According to DFT-PBEsol, a (110)-oriented V2WTi surface [Fm-3m, cubic] (4.3 Å film) has a vacuum work function of 4.49 eV.

At the DFT-PBE level, the neutral point defect F_i in Ga2ScN3 [P6_3mc, hexagonal] (48-atom cell) shows a maximum host-atom displacement of 0.130 Å.

According to DFT (LDA), a free-standing 2D crystal of Pb2SnO3 [P2_1/m, monoclinic] (2 layers) has a cleavage energy of 0.44 J/m².

According to rev-vdW-DF2, Nb2Mo3 [C2/m] has a DOS within ~0.2 eV of EF of 0.552 states/eV per atom.

According to DFT (LDA), the point defect O_N (site 6 of 6) in In2GaN3 [P3m1, trigonal] (1 in 18) has a length of lattice vector a of 3.384 Å, a unit-cell edge length c of 16.69 Å, a ⟨dNN⟩ (dopant site, 4-fold coordination) of 2.121 Å and a lattice volume change on a per-atom basis of 0.314 %.

At the DFT-PBE level, a (11-20)-oriented MgCdZn2O4 surface [P3m1, trigonal] (5.0 Å film) shows an electron affinity (EA) of 4.21 eV.

At the PET-OMAD-S (machine-learned potential) level, the neutral point defect V_Si (next to 1 Mo, 1 Nb, 9 Si and 3 Ta) in TaNbMoSi6 [P2, monoclinic] (36-atom cell, from the pure elements) shows a defect formation energy of 1.95 eV.

According to DFT-PBE, a (110)-oriented B2 RuTi surface (6.5 Å film) has a DOS within ~0.2 eV of EF of 0.766 states/eV per atom.